First-principles data

Within r²SCAN, Tb3Ni4As4 (Immm, no. 71) is found to have a density of 8.93 g/cm³, an energy above competing phases of 44 meV/atom and a states at Fermi level of 0.42 per eV per atom. Within r²SCAN, Y2Os (I4/mcm, no. 140) is found to have a density of 8.33 g/cm³, an energy above competing phases of 55 meV/atom, a cohesive energy of 5.66 eV/atom and a states at Fermi level of 0.65 per eV per atom. Ca3V4O13 (C2/c, no. 15) (NM calculation) was studied in r²SCAN, where its density equals 3.08 g/cm³ and its cohesive energy equals 5.99 eV/atom. Within r²SCAN, CuTaO3 (R-3c, no. 167) is found to have a density of 8.83 g/cm³, an energy above competing phases of 84 meV/atom and a cohesive energy of 6.31 eV/atom. NaMgP (P4/nmm, no. 129) was studied in r²SCAN, where its density equals 2.04 g/cm³, its energy above competing phases equals 5 meV/atom and its cohesive energy equals 2.82 eV/atom. Within r2SCAN+U, BaYb2CoO5 (Pnma) is found to have a density of 8.59 g/cm³ and an energy above competing phases of -13 meV/atom. Within r²SCAN, B19 TiPd (Pmma, no. 51) is found to have a density of 8.25 g/cm³, an energy above competing phases of 6 meV/atom, a cohesive energy of 4.94 eV/atom and a states at Fermi level of 0.91 per eV per atom. Sr16Sc7CrW8O48 (P-1, no. 2) was studied in r2SCAN+U, where its density equals 6.47 g/cm³ and its energy above competing phases equals 1 meV/atom.